When CdMnS2 (Cm, No. 8) (uniaxial strain ε = +2.4% along [100]) is calculated with DFT-r2SCAN (remark: doubtful), the directionally averaged hole effective mass (harmonic mean) is 0.596 m0. When alpha-gallium oxide (R-3c, No. 167) (uniaxial strain ε = +1.2% along [11-20]) is calculated with vdW-DF-cx (remark: doubtful), the directionally averaged hole effective mass (harmonic mean) is 1.371 m0. We ran DFT-r2SCAN on Ti2GeO6 (C222) and found that its directionally averaged hole effective mass (harmonic mean) is 2.333 m0. When 10H-zinc sulfide (-1.6% biaxial strain parallel to (0001)) is calculated with DFT-r2SCAN, the directionally averaged hole effective mass (harmonic mean) is 0.470 m0, the ΔE vs. the undeformed cell is 5.381 meV/atom and the average of the two in-plane principal stresses (tension taken as positive) is -2.701 GPa. In the lab, unstrained ZnS (phase not stated) shows a hole mass of 0.59 m_e.